Task: estimate the ωB97M-V/C-PCM//B3LYP-D4 result for the aqueous oxidation of the Si-Si bond of Si(GeH3)(SiH3)(OH)-SiH3 (a cluster model of SiGe) by HO2⁻ (3 further explicit waters, etchant at 1 mol/L, multistep oxidation) (remark: this method missed its lab check).
Answer: Gibbs energy change ΔG for forming the prereaction complex from the separated reactants at 25 °C -19.1 kJ mol⁻¹, relative Gibbs energy of TS1 (Si-O formation, 25 °C, separated reactants taken as zero) 8.2 kJ mol⁻¹, G_rel of the intermediate (adduct, 25 °C, separated reactants as reference) -18.6 kJ mol⁻¹, second transition-state free energy at 25 °C for silicon–oxygen bond formation with hydrogen transfer and cleavage of the Si–Si and O–O bonds, referenced to infinitely separated reactants 3.8 kJ mol⁻¹ and Gibbs free energy of the product complex relative to the separated reactants at 25 °C -540.6 kJ mol⁻¹

Q: What does ωB97M-V//r2SCAN+rVV10 give for the reaction N-H* + Hf(NMe2)4 → N-Hf(NMe2)3* + HNMe2 (first ligand exchange) on amorphous Si3N4 with 4.3 NH2 and 4.3 NH per nm² (1.16 nm² cell) (remark: not checked against measurements; a more strongly bound state lies off this path; one patch of a glass that a learned potential made)?
A: The reactant adsorption energy (negative if bound) is -1.27 eV.

Task: estimate the DFT (PBEsol) result for lanthanum-doped Al0.67Sc0.33N, rocksalt phase, doping level 2.08% of cation sites (stress-free, one quasi-random Al31Sc16LaN48 cell) (remark: the same calculation in r2SCAN+rVV10 missed its lab check).
Answer: E − Ewz 81.1 meV per formula unit

Q: What does HSE06 hybrid DFT give for Mn at an interstitial site (Mn_i) in rutile TiO2 (P4_2/mnm, #136) (with the pure elements as reservoirs) (remark: a lower state may be missing; a hybrid suits this metal reservoir poorly; not checked against measurements)?
A: The E_form (EF at midgap) is -3.76 eV, the thermodynamically stable charge state at EF = E_VBM + Eg/2 is 4 e, the E_form at the VBM (q = +4) is -10.57 eV, the E_form at the VBM (q = +3) is -8.52 eV, the E_form at the VBM (q = +2) is -5.49 eV and the E_form at the VBM (q = +1) is -2.25 eV.

Q: What does PBE0-D3(BJ)/SMD//B3LYP-D4 give for the aqueous cleavage of the Si-O bond of Si(OH)3-OAs(OH)2 (a cluster model of arsenic-doped oxide) by F⁻ (3 further explicit waters, etchant at 1 mol/L, associative path) (remark: this method missed its lab check)?
A: The Gibbs energy change ΔG for forming the prereaction complex from the separated reactants at 25 °C is 2.9 kJ mol⁻¹, the relative Gibbs energy of TS1 (Si-F formation, 25 °C, separated reactants taken as zero) is 44.4 kJ mol⁻¹, the G_rel of the intermediate (adduct, 25 °C, separated reactants as reference) is 27.1 kJ mol⁻¹, the Gibbs free energy of TS2 (Si–O bond cleavage) relative to the separated reactants at 25 °C is 42.0 kJ mol⁻¹ and the Gibbs free energy of the product complex relative to the separated reactants at 25 °C is 16.1 kJ mol⁻¹.

Task: estimate the RPBE on rescaled r2SCAN geometries result for P at a vacancy trap site in Mo (Im-3m, #229) (P next to 14 Mo, including the vacancy's formation, P taken from PH3 with release of H2) (remark: not checked against measurements).
Answer: heat of solution without zero-point correction 0.21 eV and energy of solution corrected for zero-point vibrations using r2SCAN frequencies 0.01 eV

Q: What does HSE06-D3(BJ)//r2SCAN+rVV10 give for RuO4 adsorbed on a full inhibitor layer of HCOOH (bound by HCOOH + OH* → CHO2* + H2O; 1.4 per nm²) on methylated amorphous SiO2 with 2.8 × 10¹⁴ Si-CH3/cm² and 1.4 × 10¹⁴ OH/cm² (SiOCH model) (1.45 nm² cell) (remark: not checked against measurements; one patch of a glass that a learned potential made; the slab may have a lower form)?
A: The adsorption energy of the intact molecule, negative when bound is -0.60 eV.

Task: estimate the rev-vdW-DF2 on r2SCAN+rVV10 geometries result for a single N atom on freestanding pristine 1L h-BN (at the transition state for passing through) (remark: bonds of the sheet break open; changing places with one of the sheet's atoms may be far easier; changing places with one of the sheet's atoms is probably far easier).
Answer: net spin magnetic moment μs 1 μ_B

Task: estimate the transition-state theory on rev-vdW-DF2//r2SCAN+rVV10 result for the reaction PH2(tBu) → PH2* + tBu* (PH2(tBu) = (tert-butyl)phosphine) on buckled-dimer p(2×2) phase of the clean Si0.5Ge0.5 (100) face (1.22 nm² cell, gas at 10 Pa) (remark: this method missed its lab check on sticking probabilities; a by-product's leaving isn't counted; a lower path may exist; one random arrangement of the alloy; with estimated vibrations).
Answer: lg(r_net / s⁻¹) per site, competing pathways excluded, T = 150 °C -16.1, lg(r_net / s⁻¹) per site, competing pathways excluded, T = 250 °C -10.7, lg(r_net / s⁻¹) per site, competing pathways excluded, T = 350 °C -8.5 and lg(r_net / s⁻¹) per site, competing pathways excluded, T = 450 °C -7.3

Q: What does HSE06 on r2SCAN geometries give for an In atom (neighbours O at 2.05, 2.08, 2.14, 2.17 and 2.19 Å; nearest metal In at 3.36 Å; 5.17 Å from the defect) at an O vacancy (charge +1; the missing O was bonded to 1 In, 1 Ga and 2 Zn; nearest metals Ga at 1.8 Å, In at 2.0 Å, Zn at 2.6 Å, Zn at 2.8 Å and Zn at 2.9 Å) in amorphous InGaZnO_x (In/Ga/Zn molar ratio 3/1/2) (remark: not checked against measurements; a learned potential made the glass; the structure isn't a minimum in HSE06; this method's Ga and In couplings were 30 to 70% too small in two measured radicals; the isotropic part lacks core polarization; this form is never the stable one in HSE06)?
A: The isotropic ¹¹⁵In HFCC is 52.7 MHz, the weakest principal hyperfine coupling to the indium-115 nucleus is 50.0 MHz, the principal ¹¹⁵In hyperfine coupling constant of intermediate magnitude is 50.3 MHz and the A_max(¹¹⁵In) (hyperfine principal value of largest magnitude) is 57.9 MHz.

Q: What does binary-encounter-Bethe (BEB) theory on Hartree-Fock orbitals with an ωB97M-V threshold give for gaseous Mg(OH)(OEt) (name: ethoxo(hydroxo)magnesium) (remark: not checked against measurements)?
A: The total ionisation cross section σ_ion for 70 eV electrons is 11.6 Å², the total ionisation cross section σ_ion for 100 eV electrons is 11.5 Å², the total ionisation cross section σ_ion for 200 eV electrons is 9.29 Å², the total ionisation cross section σ_ion for 500 eV electrons is 5.54 Å² and the total ionisation cross section σ_ion for 1000 eV electrons is 3.38 Å².

Q: What does DFT (PBEsol) give for t-ZrO2:Ga (P42/nmc) with 6.25% Ga on the cation sublattice and 1.56% charge-compensating V_O on the O sublattice (clamped to the polar phase's (001) plane at -2% biaxial strain, in its own lowest orientation, one quasi-random Zr30Ga2O63 cell) (remark: the same calculation in r2SCAN+rVV10 missed its lab check)?
A: The average low-frequency dielectric constant at constant strain is 36.9, the static relative permittivity perpendicular to the film plane, strain held fixed, 4-fold axis lying in the plane is 46.4, the smallest principal static relative permittivity, strain-clamped is 20.9, the median principal value of the static relative permittivity tensor, constant strain is 43.3 and the largest eigenvalue of the static dielectric tensor at fixed strain is 46.6.

Task: estimate the harmonic transition-state theory on rev-vdW-DF2 result for the surface reaction CH3Cl* → CH3* + Cl* on the Si-terminated IrSi(011) surface (axes b < a < c) (remark: this method missed its lab check on barriers).
Answer: log10 kf(200 °C) in s⁻¹ 5.5, log10 kf(300 °C) in s⁻¹ 6.7, log10 kf(400 °C) in s⁻¹ 7.6, 300 °C reverse rate constant per site at unit coverages, log10(k/s⁻¹) -10.2 and log10 of the reactive sticking coefficient at 300 °C -4.3

Q: What does HSE06 on r2SCAN geometries give for a Zn atom (neighbours O at 1.98, 2.03, 2.07, 2.09 and 2.16 Å; nearest metal Ga at 2.92 Å; 4.75 Å from the defect) at an O vacancy holding one H (charge 0; as H on metal; the missing O was bonded to 2 Ga and 1 Zn; nearest metals Ga at 1.8 Å, Ga at 2.0 Å, Zn at 2.4 Å, Ga at 3.6 Å and Ga at 3.7 Å) in amorphous Ga-Zn-O with Ga:Zn = 1:1 (remark: a learned potential made the glass; this form is never the stable one in HSE06)?
A: The s-orbital spin population in the atom's PAW sphere is 0.002 electrons, the p spin population ρp inside the atom's PAW sphere is 0.002 electrons and the on-site d spin population (PAW sphere) is 0.002 electrons.

Task: estimate the r2SCAN-D4//ωB97X-D3(BJ) result for the gas-phase dissociative electron attachment e⁻ + SiHMeCl → SiHMe⁻ + Cl (remark: not checked against measurements).
Answer: reaction threshold energy from thermochemistry at 0 K 3.13 eV

Q: What does LAK with a full core hole on r2SCAN geometries give for a random O atom in amorphous In-Ga-Zn oxide (In:Ga:Zn = 1:2:1) (defect-free) (remark: such values missed their lab check; a learned potential made the glass)?
A: The O K-edge XAS centroid (528–548 eV, 1 eV broadening, calibrated to the measured ZnO peak, averaged over the 3 O sites bonded to 1 In, 2 Ga and 1 Zn) is 538.83 eV and the O K-edge XAS centroid (528–548 eV, 1 eV broadening, calibrated to the measured ZnO peak, averaged over the 3 O sites bonded to 1 In, 1 Ga and 1 Zn) is 538.65 eV.

Task: estimate the ωB97X-D3(BJ) result for gaseous HfCp(OMe)2 (name: (cyclopentadienyl)dimethoxohafnium).
Answer: Hirshfeld atomic charge of Hf 0.53 e, total Hirshfeld charge of the cyclopentadienyl group -0.08 e, Hirshfeld charge on each methoxy ligand -0.22 e, Hirshfeld atomic spin population of hafnium 0.84, Hirshfeld spin population ρs(Cp) 0.13 and Hirshfeld spin on each OCH3 ligand 0.01

Q: What does scalar-relativistic MP2 give for a neutral Ne atom interacting with a neutral Na atom in vacuum (lowest electronic state found, head-on collision, by centre-of-mass energy) (remark: not checked against measurements)?
A: The r_min at 1000 eV is 0.3181 angstrom and the r_min at 3000 eV is 0.1859 angstrom.

Task: estimate the r2SCAN meta-GGA result for wurtzite Al0.83Sc0.17N with In on 2.08% of the cation sites (stress-free, one quasi-random Al39Sc8InN48 cell, single domain) (remark: not checked against measurements).
Answer: piezoelectric coefficient e33 1.83 C/m2, piezoelectric coefficient e31 -0.65 C/m2, piezoelectric coefficient e15 -0.29 C/m2 and e31,f -1.41 C/m2

Task: estimate the DD-PBE0 on HSE06 geometries result for a Cl dopant on an O site (Cl_O) in monoclinic ZrO2 (charge +2, spin 1/2, on the O site with 3 Zr at a mean 2.09 Å, about C1 symmetry) (remark: this charge is never the stable one).
Answer: combined contribution of all chlorine atoms to the net spin magnetisation 0.17 electrons, combined contribution of all oxygen atoms to the net spin magnetisation 0.86 electrons and combined contribution of all zirconium atoms to the net spin magnetisation -0.03 electrons

Q: What does PBE0-D3(BJ) give for gaseous WBr5 (remark: spin-orbit coupling is treated only roughly)?
A: The smallest W-Br interatomic distance, central atom to ligand is 2.366 angstrom, the d_max(W-Br), center to ligand is 2.452 angstrom, the IAO atomic charge at the W center is 1.03 e and the Bader charge of the central W atom is 1.96 e.

Q: What does ωB97M-V//ωB97X-D3(BJ) give for the gas-phase dissociation MoO2(Me-amd)⁺ → MoO(Me-amd) + O⁺ (Me-amd: N,N'-dimethylacetamidinato) (remark: not checked against measurements)?
A: The dissociation energy (T = 0 K) is 13.14 eV.

Task: estimate the rev-vdW-DF2 result for the reaction Rh(PF3)* → Rh* + PF3* on Si-terminated MnP-type RhSi(011) (axes b < a < c) (remark: this method puts whole depositions too far uphill).
Answer: ΔE_rxn (species adsorbed separately) 0.69 eV

Q: What does DFT-LDA give for Ti-site-substituted TiO2 of α-PbO2 type containing 3 Ge per 8-formula-unit cell (one quasi-random cell, stress-free) (remark: the same calculation in r2SCAN+rVV10 missed its lab check; these methods wrongly put other TiO2 phases below rutile; the α-PbO2-type cell's phonons weren't tested)?
A: The energy relative to rutile is -19.1 meV per formula unit.